formula & case & theory & remark & result \\
\hline
solid Nb(C8H5F3NO)(OiPr)4 (C8H5F3NO has SMILES [O-]C(=Cc1ccccn1)C(F)(F)F) & molecular crystal, space group P21/c, 4 formula units per primitive cell & r2SCAN+rVV10//rev-vdW-DF2 & the same calculation in rev-vdW-DF2 missed its lab check on differences between like compounds & ΔE_sub (static, no vibrations) 146.1 kJ/mol; molar enthalpy of sublimation at T = 298 K, taken as the electronic sublimation energy minus 2RT 141.2 kJ/mol \\
the sublimation Zn(C4H7O2)2(s) → Zn(C4H7O2)2(g) (C4H7O2 has SMILES CC(C)C(=O)[O-]) & chain structure, space group P21, 4 formula units per primitive cell & r2SCAN-D4//rev-vdW-DF2 & the same calculation in rev-vdW-DF2 missed its lab check on differences between like compounds; the volume may be wrong, to judge by measurements & ΔE_sub (static, no vibrations) 196.3 kJ/mol; molar enthalpy of sublimation at T = 298 K, taken as the electronic sublimation energy minus 2RT 191.3 kJ/mol; D4 contribution to ΔE_sub (static) 51.9 kJ/mol \\
solid Ti(C11H19O4)2(NMe2)2 (C11H19O4 has SMILES CC(C)(C)OC(=O)C=C([O-])OC(C)(C)C) & molecular crystal, space group P-1, 4 formula units per primitive cell & r2SCAN-D4//rev-vdW-DF2 & the same calculation in rev-vdW-DF2 missed its lab check on differences between like compounds & ΔE_sub (static, no vibrations) 121.6 kJ/mol; molar enthalpy of sublimation at T = 298 K, taken as the electronic sublimation energy minus 2RT 116.6 kJ/mol; D4 contribution to ΔE_sub (static) 92.3 kJ/mol \\
solid Pd(C9H12F6NO2)2 (C9H12F6NO2 has SMILES COCCN=C(C)CC([O-])(C(F)(F)F)C(F)(F)F) & molecular crystal, space group P-1, 1 formula unit per primitive cell & PBE0-D4//rev-vdW-DF2 & the same calculation in rev-vdW-DF2 missed its lab check on differences between like compounds & ΔE_sub (static, no vibrations) 136.7 kJ/mol; subl. enthalpy (298 K) 131.0 kJ/mol; D4 contribution to ΔE_sub (static) 137.2 kJ/mol \\
solid Ga(hmds)2(C7H13N)H (C7H13N has SMILES C1CN2CCC1CC2) & molecular crystal, space group P-1, 2 formula units per primitive cell & r2SCAN-D4//rev-vdW-DF2 & the same calculation in rev-vdW-DF2 missed its lab check on differences between like compounds & ΔE_sub (static, no vibrations) 130.8 kJ/mol; molar enthalpy of sublimation at T = 298 K, taken as the electronic sublimation energy minus 2RT 125.8 kJ/mol; D4 contribution to ΔE_sub (static) 92.9 kJ/mol \\
solid Sc(C7H9O2)3 (C7H9O2 has SMILES CC(=O)C1=C([O-])CCC1) & molecular crystal, space group P21/c, 4 formula units per primitive cell, hypothetical packing copied from the Al analogue & PBE0-D4//rev-vdW-DF2 & the same calculation in rev-vdW-DF2 missed its lab check on differences between like compounds & ΔE_sub (static, no vibrations) 168.2 kJ/mol; molar enthalpy of sublimation at T = 298 K, taken as the electronic sublimation energy minus 2RT 163.2 kJ/mol; D4 contribution to ΔE_sub (static) 175.4 kJ/mol \\
sublimation 1/2 Ga2(NEt2)2(tBu)2H2(s) → GaC8H20N(g) & molecular crystal, space group P21/c, 2 formula units per primitive cell & rev-vdW-DF2 & this method missed its lab check on differences between like compounds; this functional's sublimation energies depend on the pseudopotentials & ΔE_sub (static, no vibrations) 148.1 kJ/mol; molar enthalpy of sublimation at T = 298 K, taken as the electronic sublimation energy minus 2RT 143.2 kJ/mol \\
sublimation 1/2 Sn2(OiPr)2Cl2(s) → SnC3ClH7O(g) & molecular crystal, space group P21/c, 2 formula units per primitive cell & PBE0-D4//rev-vdW-DF2 & the same calculation in rev-vdW-DF2 missed its lab check on differences between like compounds; the molecule's bonding changes as it leaves the crystal & ΔE_sub (static, no vibrations) 156.3 kJ/mol; subl. enthalpy (298 K) 151.3 kJ/mol \\
solid Mo(C20H30Si)H2 (C20H30Si has SMILES Cc1c(C)c(C)[c-]([Si](C)(C)[c-]2c(C)c(C)c(C)c2C)c1C) & molecular crystal, space group P-1, 4 formula units per primitive cell, hypothetical packing copied from the W analogue & rev-vdW-DF2 & this method missed its lab check on differences between like compounds; this functional's sublimation energies depend on the pseudopotentials & ΔE_sub (static, no vibrations) 134.1 kJ/mol; molar enthalpy of sublimation at T = 298 K, taken as the electronic sublimation energy minus 2RT 129.1 kJ/mol; cohesive energy of the crystal relative to unrelaxed molecules 137.0 kJ/mol; molecular relaxation energy (gas-phase minimum minus isolated molecule at its crystal geometry) -2.9 kJ/mol \\
sublimation 1/2 Zr2(C8H13O3)2(OiPr)6(s) → ZrC17H34O6(g) (C8H13O3 has SMILES CC([O-])=CC(=O)OC(C)(C)C) & molecular crystal, space group P-1, 2 formula units per primitive cell & PBE0-D4//rev-vdW-DF2 & the same calculation in rev-vdW-DF2 missed its lab check on differences between like compounds & ΔE_sub (static, no vibrations) 152.2 kJ/mol; subl. enthalpy (298 K) 148.2 kJ/mol \\
the sublimation 1/2 Nb2I10(s) → NbI5(g) & molecular crystal, space group P-1, 1 formula unit per primitive cell & rev-vdW-DF2 & this method missed its lab check on differences between like compounds; this functional's sublimation energies depend on the pseudopotentials & ΔE_sub (static, no vibrations) 146.0 kJ/mol; subl. enthalpy (298 K) 141.2 kJ/mol \\
solid Zr(C5Me5)(C7H15N2)(Me)2 (C7H15N2 has SMILES CCN=C[N-]C(C)(C)C) & molecular crystal, space group P21/c, 4 formula units per primitive cell, an ordered model of a disordered crystal & rev-vdW-DF2 & this method missed its lab check on differences between like compounds; this functional's sublimation energies depend on the pseudopotentials & ΔE_sub (static, no vibrations) 132.2 kJ/mol; molar enthalpy of sublimation at T = 298 K, taken as the electronic sublimation energy minus 2RT 127.3 kJ/mol; cohesive energy of the crystal relative to unrelaxed molecules 137.9 kJ/mol; molecular relaxation energy (gas-phase minimum minus isolated molecule at its crystal geometry) -5.6 kJ/mol \\
solid Ga(PMe3)H3 & molecular crystal, space group P21/m, 2 formula units per primitive cell & PBE0-D4//rev-vdW-DF2 & the same calculation in rev-vdW-DF2 missed its lab check on differences between like compounds & ΔE_sub (static, no vibrations) 86.9 kJ/mol; subl. enthalpy (298 K) 81.4 kJ/mol; D4 contribution to ΔE_sub (static) 65.0 kJ/mol \\
solid Ti(C10H21N3)(C5H5)2 (C10H21N3 has SMILES CC(C)N=C([N-]C(C)C)[N-]C(C)C) & molecular crystal, space group P21/c, 4 formula units per primitive cell & rev-vdW-DF2 & this method missed its lab check on differences between like compounds; the crystal's bond lengths may be wrong, to judge by measurements; this functional's sublimation energies depend on the pseudopotentials & ΔE_sub (static, no vibrations) 128.5 kJ/mol; molar enthalpy of sublimation at T = 298 K, taken as the electronic sublimation energy minus 2RT 123.6 kJ/mol; cohesive energy of the crystal relative to unrelaxed molecules 131.5 kJ/mol; molecular relaxation energy (gas-phase minimum minus isolated molecule at its crystal geometry) -3.0 kJ/mol \\
sublimation Al2(C5H8N3)2(Me)4(s) → Al2(C5H8N3)2(Me)4(g) (C5H8N3 has SMILES C1CN2CC[N-]C2=N1) & molecular crystal, space group P-1, 2 formula units per primitive cell, an ordered model of a disordered crystal & r2SCAN+rVV10//rev-vdW-DF2 & the same calculation in rev-vdW-DF2 missed its lab check on differences between like compounds & ΔE_sub (static, no vibrations) 157.6 kJ/mol; molar enthalpy of sublimation at T = 298 K, taken as the electronic sublimation energy minus 2RT 152.6 kJ/mol \\
solid C2H8OSi (SMILES COC[SiH3]) & molecular crystal, space group Pna21, 8 formula units per primitive cell & rev-vdW-DF2 & this method missed its lab check on differences between like compounds; this functional's sublimation energies depend on the pseudopotentials & ΔE_sub (static, no vibrations) 48.9 kJ/mol; molar enthalpy of sublimation at T = 298 K, taken as the electronic sublimation energy minus 2RT 43.9 kJ/mol; cohesive energy of the crystal relative to unrelaxed molecules 49.8 kJ/mol; molecular relaxation energy (gas-phase minimum minus isolated molecule at its crystal geometry) -0.9 kJ/mol \\